Calculated properties

| formula | case | method | remark | Bader net atomic charge of the reacting Ti at the saddle point [e] | Bader net atomic charge of the reacting O at the saddle point [e] | Bader net atomic charge of the reacting Mo at the saddle point [e] | Bader net atomic charge of the reacting Cl at the saddle point [e] |
|---|---|---|---|---|---|---|---|
| bare TiN(100) slab | reaction [C2H3O2]* + MoOCl4 → Cl* + [C2H3O2]MoOCl3* at a full inhibitor layer of acetic acid (bound by AcOH → C2H3O2* + ½ H2; 5.6 per nm²), 1.78 nm² supercell | r2SCAN+rVV10 | an unconfirmed saddle | 2.01 | -1.26 | 2.20 | -0.57 |